With r2SCAN+rVV10, we obtain for rhombohedral BiInTe₂ [R3m, No. 160] a V/N of 34.2 A^3/atom. With RPBE, we obtain for α-diplatinum silicide (remark: on (101)) a C_dl (RPBE) of 13.6 μF/cm² and a PZC (RPBE) of 0.16 V. With r2SCAN, we obtain for cubic Cu₆ScO₈(111) [Fm3̄m, No. 225] an oxygen adsorption energy calculated with the r²SCAN functional of 2.72 eV, an OH adsorption energy (r2SCAN) of 0.46 eV and a r2SCAN adsorption energy of O relative to that of OH of 2.26 eV. Calculations on tetragonal BaNb₅O₈ [P4/m, No. 83] with r2SCAN yield a rigidity modulus of 93 GPa and an E-modulus of 239 GPa. Calculations on monoclinic CsCd₃Sn₂ [C2/m, No. 12] with r2SCAN yield a ρ_calc of 6.30 g/cm3, a formation energy ΔE_cp relative to the most competing phases of 35 meV per atom, an E_coh of 1.86 eV per atom and a density of states at the Fermi energy of 0.24 per eV per atom. Calculations on orthorhombic Tb₂CuGe₃ [Fmmm, No. 69] with r2SCAN yield a V/N of 19.9 A^3/atom. With r2SCAN+rVV10, we obtain for rhombohedral MgCrN₂ [R3̄m, No. 166] a V/N of 9.1 A^3/atom. Calculations on 2H-AgFeO2 [P63/mmc] with r2SCAN+U yield a rigidity modulus of 41 GPa and an E-modulus of 112 GPa.